Q: What does PBEsol give for HgK$_2$SiSe$_4$ [I-42m]?
A: The average volume per atom is 26.6 Å³ per atom.

Task: estimate the HSE06 result for KNaSr2Br6 [R3].
Answer: formation energy per atom -2.15 eV per atom

Q: What does PET-OMAD-S (machine-learned potential) give for Pb$_5$Si$_3$ [Cm]?
A: The bulk modulus B is 38 GPa.

Q: What does PET-OMat-S+D3(BJ) (machine-learned potential) give for Mg3MnSe2Te2 [R3m] (remark: not the ground state)?
A: The min. optical phonon freq. at Γ (imag. as negative) is 23.27 cm⁻¹.